| Crystal | System | Method | Remark | Result |
|---|---|---|---|---|
| the aqueous cleavage of the Si-Sn bond of SiF3-SnH3 (a cluster model of SiGeSn) by OH⁻ | 3 further explicit waters, etchant at 1 mol/L, associative path | ωB97M-V/SMD//B3LYP-D4 | this method missed its lab check; in ωB97M-V/SMD it lies below a neighboring minimum, so is no barrier from that side | ΔG‡ of TS4 (H transfer) measured from the separated reactants at 25 °C -71.7 kJ/mol |
| β-Si3N4 | Mn replacing Si, charge -2, spin 5/2, about Cs symmetry, nucleus: Si with 4 N at 1.64 to 1.75 Å, 3.1 Å from the atom with the most spin | r2SCAN on HSE06 geometries | the isotropic part lacks core polarization | isotropic hyperfine constant a(²⁹Si) -3.11 MHz; anisotropic HF interaction constant b for ²⁹Si (defined by A∥ = a + 2b) -0.42 MHz |
| t-HfO2 (P42/nmc) with 3.12% N on the anion sites and 1.56% compensating O vacancies (per O site) | σ = 0, Hf32O61N2 supercell | DFT-HSE06 | not checked against measurements; the tetragonal cell is distorted, and is tetragonal only on average | shortest axis of the pseudocubic unit cell 5.068 Å; median of the three pseudocubic lattice parameters 5.085 Å; longest cell edge in the pseudocubic setting 5.169 Å |
| diamond cubic Si | pair made of a C interstitial and a H interstitial, charge +1, Cs symmetry, local vibrational mode: the 2nd highest of 7, a bend or wag of H across its bond to C | RPBE at r2SCAN's lattice | - | ω_harm (64-site cell, 1 k-point) 1040 cm-1 |
| zinc-blende-type AlN alloyed with Mg and Ta at cation fractions of 25% and 12.5%, respectively | relaxed lattice parameters and positions (zero stress), one Al30Mg12Ta6N48 SQS, no configurational averaging | DFT (LDA) | not checked against measurements | energy relative to the wurtzite phase 88.6 meV per formula unit |
| low-cristobalite SiO2(101) carrying 4.9 single (Q³) SiOH groups per 100 Å² | reaction O-AlMe(OiPr)* + NH2 → O-Al(OiPr)(CH2)* + NH3 (hydrogen abstraction by a radical; following O-H* + AlMe2(OiPr) → O-AlMe(OiPr)* + CH4; the grafted Al is bonded to one O and one OH of the surface), in-plane supercell area of 1.63 nm² | r2SCAN+rVV10 | charges from the smooth valence density | transition-state Bader charge of the reacting carbon atom -0.75 e; transition-state Bader charge of the reacting hydrogen atom 0.23 e; transition-state Bader charge of the reacting nitrogen atom -1.00 e |
| clean rutile TiO2(110) surface | etch step CH3F(g) → CH3 (on 1 O) + F (on 1 Ti) (CH3F breaking its C-F bond), surface area of 1.15 nm² per cell | transition-state theory on rev-vdW-DF2//r2SCAN+rVV10 | not checked against measurements; sensitive to the slab's thickness | log10 of the rate per empty site in s⁻¹ for gas-phase reactant at 1 Torr crossing the barrier at 25 °C -17.9; log10 of the rate per empty site in s⁻¹ for gas-phase reactant at 1 Torr crossing the barrier at 250 °C -9.6; log10 of the rate per empty site in s⁻¹ for gas-phase reactant at 1 Torr crossing the barrier at 600 °C -4.9; base-10 logarithm of the forward rate constant in s⁻¹ at 25 °C, with the adsorbed state as the initial state -16.8; base-10 logarithm of the forward rate constant in s⁻¹ at 250 °C, with the adsorbed state as the initial state -4.5; base-10 logarithm of the forward rate constant in s⁻¹ at 600 °C, with the adsorbed state as the initial state 2.1 |
| CH3CH2CH2C_ads → CH3CH2CHC_ads + H_ads on aluminum-terminated RuAl(100) | - | optB88-vdW//rev-vdW-DF2 | the same calculation in rev-vdW-DF2 missed its lab check | forward activation barrier from the adsorbed reactant 0.54 eV |